First-principles data

| crystal | space group | functional | calculated band gap [eV] |
|---|---|---|---|
| PdCu5Zn6 | Cmmm | SG4 | 0.0 |